Computed values

Crystal & Symmetry & System & Functional & Formation enthalpy [eV per atom] & observed \\
\hline
Y2PtGe6 & Amm2 & - & r2SCAN meta-GGA & -0.57 & - \\
K4Co3FeO8 & P-4 & - & r2SCAN+U & -1.51 & - \\
Cr2 O11 S2 & P$\bar{1}$ & - & r2SCAN+U & -1.55 & - \\
EuMgPb & Pnma & - & r2SCAN meta-GGA & -0.59 & - \\
Bi2 C1 Pb1 Ti2 & P6$_3$/mmc & - & r2SCAN meta-GGA & -0.41 & - \\
HfAuIn & F-43m & - & r2SCAN meta-GGA & -0.52 & - \\
Se2 Tl1 Y1 & P6$_3$/mmc & - & r2SCAN+rVV10 & -1.61 & - \\
C6 Cd1 I2 & P6$_3$mc & - & r2SCAN+rVV10 & -0.23 & - \\
Mn4Ni4SnAs3 & P-43m & - & r2SCAN meta-GGA & -0.35 & - \\
La2 Mg3 Os1 & P4/mmm & - & r2SCAN meta-GGA & -0.06 & - \\
CsRbPt & F-43m & - & r2SCAN meta-GGA & -0.07 & - \\
Na3 P1 & Fm$\bar{3}$m & - & LAK & -0.41 & Na3 P1 (Na3As type, P63/mmc): formation enthalpy = -32 kcal/mol \\
KMnO4 & R3m & no spin & r2SCAN meta-GGA & -1.55 & KMnO4 (Pnma): formation enthalpy = -837.2 kJ/mol (298.15 K) \\
Cu2 In3 Sr1 & P6/mmm & - & r2SCAN meta-GGA & -0.26 & - \\
Cu5 O8 & I$\bar{4}$m2 & - & r2SCAN meta-GGA & -0.43 & - \\
NH4PCl4 & P-1 & - & r2SCAN+D4 & -0.72 & - \\